- AgSi gate electrode on Al<sub>2</sub>O<sub>3</sub>: r²SCAN (remark: a learned potential made the glass; this method failed a lab check: effective work function on HfO₂) effective work function 4.13 eV
- Ag3Sc on amorphous Al2O3: r²SCAN (remark: a learned potential made the glass; this method failed a lab check: effective work function on HfO₂) effective work function 3.75 eV